Simulation summary

At the hybrid DFT (HSE06) level, a Si dangling bond (backed by two Si and one O) with added H near the interface of Al-doped HfO2/SiO2 on Si(001) (depth 0.6 Å in the Si, upper (001) face against SiO2, interface 1) (remark: one site in one model; a lower structure may be missing; this method missed its lab check) shows an E_bind (EF at Si VBM, relative to interstitial H at 6.5 Å depth in Si, positive = bound) of 1.91 eV, an Eb (relative to H_i at 6.5 Å depth in Si, EF = EV + Eg/2 of Si, positive if bound) of 2.77 eV and a binding energy Eb vs. H_i located 6.5 Å into the Si (EF at the Si CBM, positive = bound) of 2.64 eV.